Computed values

Compound & Space group & System & Method & Result \\
\hline
Au1 Sb1 Se3 Sr1(010) slab & P2_1/m, monoclinic & film thickness 8.0 Å & PET-OMAD-S (machine-learned potential) & surface formation energy 0.22 J m⁻² \\
Mo1 N1 & P6_3/mmc, hexagonal & Mo-site Zn (site 1 of 2), site fraction 1/16 & r2SCAN & ΔE_sub 1.30 eV \\